Simulation summary

When the etch step (*Ge)2SiF2 + F2(g) → (*Ge)SiF3 + *GeF (F2 breaking the Si-Ge back bond; once the site has reacted with 1 F2; Ge in place of three of the site's Si neighbours) on mono-F-terminated Si(100)-(2×1) (one F bonded to each dimer atom) (1.18 nm² slab cell) is calculated with RPBE//r2SCAN+rVV10 (remark: not checked against measurements), the ΔE (separated reactants → product, best site) is -6.15 eV.
We ran rev-vdW-DF2//r2SCAN+rVV10 on RuO4 adsorbed on a full inhibitor layer of butanal (bound by butanal → C4H7O* + ½ H2; 5.6 per nm²) on bare TiN(100) slab (in-plane cell area 1.78 nm²) (remark: not checked against measurements; the adsorbed precursor is ionized, so this holds only at about one per cell) and found that its ΔE_ads for the molecularly adsorbed state (negative = stable) is -0.85 eV.
We ran r2SCAN on an In atom (neighbours O at 2.08, 2.14, 2.14, 2.18 and 2.24 Å; nearest metal Zn at 2.93 Å; 7.38 Å from the defect) at an O vacancy (charge +1; the missing O was bonded to 1 In and 3 Zn; nearest metals In at 2.2 Å, Zn at 2.4 Å, Zn at 2.5 Å, Zn at 2.6 Å and Zn at 3.3 Å) in a-In-Zn-O (cation ratio In:Zn = 1:2) (remark: a learned potential made the glass; the structure isn't a minimum in HSE06; it may ionize in a larger cell; this form is never the stable one in HSE06) and found that its N_s↑ − N_s↓ in the atom's PAW sphere is 0.001 electrons, its p-orbital spin population in the atom's PAW sphere is 0.000 electrons and its net spin of d character in the atom's projector augmented-wave sphere is 0.000 electrons.
We ran r2SCAN on Li migration by the vacancy mechanism in RuAl (space group Pm-3m) (on Al's site, paired with a vacancy of Al) (remark: a structure wasn't relaxed in its final electronic state) and found that its q_Bader(Li) at the transition state is 0.81 e, its μ(Li) at the transition state is 0.0 μ_B, its transition-state relaxation volume is 1.5 Å^3, its minimum Li-Al distance at the transition state is 2.33 angstrom and its minimum Li-Ru distance at the transition state is 2.55 angstrom.
When an In atom (bonded to 5 O at 2.07 to 2.18 Å) in a-In-Ga-O (cation ratio In:Ga = 3:1) (quenched, defect-free, sample ID 3) is calculated with LAK on r2SCAN geometries (remark: such values missed their lab check, which had only other elements; a learned potential made the glass), the ¹¹⁵In quadrupolar coupling constant C_Q is -206 MHz.
When the bcc Mo(110) / 7 atomic planes of N-terminated rock-salt TiN(111) / fcc Cu(111) junction (bottom layer first, near-coincidence cell with 10, 9 and 12 surface unit cells, strain no more than 1.9%, twist angles between neighbouring crystals' close-packed directions θ_1 = 0°, θ_2 = 29°) is calculated with PBEsol (remark: the same calculation in r2SCAN missed its lab check; an idealized interface), the W_a(TiN on bottom Mo) is 5.81 J m-2 and the adhesion strength as work of adhesion, TiN to overlying Cu is 2.36 J m-2.
We ran TASK on an O vacancy near the interface of amorphous Al2O3 on amorphous SiO2 (2.1 Å into the amorphous Al2O3 from interface 2, at a site bonded to 3 Al) (remark: one site in one model; includes a wider rearrangement of the stack; not converged with the cell's size; a lower structure may be missing; the same calculation in HSE06 missed its lab check) and found that its (+2/0) charge transition level above the a-Al2O3 VBM is 2.29 eV.
When the initially bare amorphous Al2O3 surface after substitution of 2 Cl for each of 7.2 O atoms per nm² (1.11 nm² slab cell) is calculated with r2SCAN+rVV10 (remark: a rebuilt layer, which a real surface needn't reach; one patch of a glass that a learned potential made), the highest occupied energy level in the top half of the slab with respect to vacuum is -8.34 eV and the E_CBM − E_vac for the slab's top half is -3.55 eV.